At the RPBE level, diffusion of the interstitial B along the Σ5 (310)[001] symmetric tilt grain boundary in fluorite CoSi2 (remark: not checked against measurements; the defect's lowest form includes an antisite, and might come apart; some host atoms leave their sites in the lowest form) shows an E_segr vs the same defect in bulk CoSi2 (<0 = bound) of -1.03 eV.